Within ωB97M-V//ωB97X-D3(BJ), the gas-phase proton-transfer reaction Mo(CH3O)Cl3 + CH3OH → Mo(CH3O)2Cl2 + HCl (remark: this method missed its lab check on transition metals' reaction enthalpies) is found to have a reaction enthalpy at 298 K of 10.0 kJ/mol, a Gibbs energy of reaction at 100 °C and 1 bar of 18.7 kJ/mol, a Gibbs energy of reaction at 200 °C and 1 bar of 21.1 kJ/mol, a Gibbs energy of reaction at 300 °C and 1 bar of 23.5 kJ/mol and a Gibbs energy of reaction at 400 °C and 1 bar of 25.9 kJ/mol.